r²SCAN+SOC predicts that Ag2 In2 S3 Se1 in No. 5 has an energy separation of the spin-split valence bands of 1 meV, a spin-splitting parameter α of the valence band of 0.14 eV Å, a conduction-band spin splitting of 1 meV and a conduction-band spin-splitting coefficient α of 0.18 eV Å.
r²SCAN+SOC gives Ga2 S2 Te1 in No. 9 an energy separation of the spin-split valence bands of 8 meV, a spin-splitting parameter α of the valence band of 0.28 eV Å, a conduction-band spin splitting of 10 meV and a conduction-band spin-splitting coefficient α of 0.38 eV Å.
DFT-r2SCAN predicts that C4 Hf1 Nb3 in No. 221 has an electron occupation of the 5d subshell per hafnium atom of 2.9, an electron occupation of the 4d subshell per niobium atom of 3.8, an electron occupation of the 2p subshell per carbon atom of 3.3 and a carbon 2p band centre (filled states only, Fermi level at zero) of -4.23 eV.
DFT-HSE06 gives As4 Hf1 Ni2 Pd2 Ti1 Zr1 in No. 6 a computed energy band gap of 0.00 eV.
DFT-r2SCAN predicts that Ru3 Si2 V1 in No. 123 has a bare Drude plasma energy of 4.35 eV, a lowest unscreened intraband plasma energy over electric-field directions of 2.27 eV, an αs (opaque sample) of 47 %, a VLT (10 nm film) of 19 %, a spectral extent of optical hyperbolicity of 0.22 eV and an average interband dielectric loss factor ε″ over the 800–2500 nm band of 19.
r²SCAN+U predicts that Fe2 Li3 O6 Rh1 in No. 12 has a mean Bader atomic volume of lithium of 3.0 Å^3, a mean Bader atomic volume of iron of 7.4 Å^3, a mean Bader atomic volume of rhodium of 11.6 Å^3 and a mean Bader atomic volume of oxygen of 12.4 Å^3.
DFT-r2SCAN gives H1 Pd1 Rb1 in No. 63 an average electron effective mass of 0.58 mₑ.
r²SCAN+rVV10 predicts that Rb2GdYSe4 in P-3m1 has an atomic volume of 30.4 Å³ per atom.
r²SCAN+SOC predicts that C2 N10 Sr11 in No. 136 has an energy separation of the spin-split valence bands of 0.00 meV, a spin-splitting parameter α of the valence band of 0.00 eV Å, a conduction-band spin splitting of 0.00 meV and a conduction-band spin-splitting coefficient α of 0.00 eV Å.
r²SCAN+rVV10 predicts that Ag2 S3 Se1 Sn1 Sr1 in No. 1 has a 45 component of the elastic stiffness tensor in Voigt notation of -0.2 GPa, a 46 component of the elastic stiffness tensor in Voigt notation of 3.0 GPa and a 56 component of the elastic stiffness tensor in Voigt notation of -4.9 GPa.
r²SCAN+rVV10 predicts that C13H14N2O3S in P-1 has a hole effective mass at 12° from [1−10] of 3.0 mₑ, a hole effective mass at 15° from the c* axis of 5.6 mₑ and a hole effective mass at 8° from [110] of 26 mₑ.
DFT-r2SCAN gives Ba2 Bi1 La1 O6 in No. 87 an effective mass of holes in the a–b plane of 1.7 mₑ and a c-axis hole mass mh,c of 2.2 mₑ.